Simulation summary

* MgHfZrIn [No. 10]: vdW-DF3-opt1 (remark: doubtful: it includes the strain energy of another functional's geometry) E_mix (ref. MgZr2In and MgHf2In, both P4/mmm) -3.360 meV per atom
* Mg3Hf5ZrIn3 [No. 2]: vdW-DF3-opt1 (remark: doubtful: it includes the strain energy of another functional's geometry) E_mix (ref. MgZr2In and MgHf2In, both P4/mmm) -0.969 meV per atom